Computed values

NaTlS2 [R-3m] by HSE06 hybrid DFT -> calculated electronic band gap 1.53 eV